Zr3BC3 in P4/mmm | DFT (PBEsol) | ρ(300 K): 28.6 micro-ohm cm
orthorhombic tantalum niobium boride (Ta2NbB4) in Immm, in the Ta2VB4 lattice | DFT (r2SCAN) | ρ(300 K): 7.3 micro-ohm cm
tetragonal ordered Ta0.5Nb0.5W2Mo in P-4m2 | DFT (PBEsol) | ρ(300 K): 5.4 micro-ohm cm
tetragonal intermetallic TiPtRhZn in I-4m2 | DFT (PBEsol) | ρ(300 K): 10.3 micro-ohm cm